DFT results

tetragonal Sr2SnO4 (strontium tin oxide) (P42/ncm, tetragonal), +1.2% biaxial strain in the (001) plane by r2SCAN (remark: doubtful) -> hole effective mass (harmonic mean over directions) 2.115 m_e
rhombohedral B4CCl6O (R3m, rhombohedral), +1.5% shear strain between [11-20] and [0001] by LDA (remark: doubtful: the result may have an error that comes from the set-up or the analysis) -> hole effective mass (harmonic mean over directions) 4.626 m_e
SiH8 (I-4m2), at 1 GPa by MS1 -> hole effective mass (harmonic mean over directions) 2.657 m_e
trigonal Al4SSe2Te (P3m1, trigonal) by r²SCAN+D3(BJ) -> hole effective mass (harmonic mean over directions) 0.320 m_e
trigonal ordered Mg0.5Cd0.5S (P3m1, trigonal) by r2SCAN -> hole effective mass (harmonic mean over directions) 0.583 m_e
tetragonal AlB4N5 (I-4, tetragonal), -3% uniaxial strain along [001] by r2SCAN -> hole effective mass (harmonic mean over directions) 0.596 m_e, energy difference ΔE with respect to the unstrained lattice 10.39 meV per atom, σ (uniaxial, tension positive) -15.91 GPa
SnZrSSe3 (P21/m) by r²SCAN+D3(BJ) -> hole effective mass (harmonic mean over directions) 0.713 m_e
rhombohedral NiO (nickel oxide) (R-3m, rhombohedral), +1.5% uniaxial strain along [1-100] by PBEsol (remark: doubtful) -> hole effective mass (harmonic mean over directions) 0.886 m_e [measured: unstrained NiO (rocksalt, Fm-3m): hole mass = 6 m_e]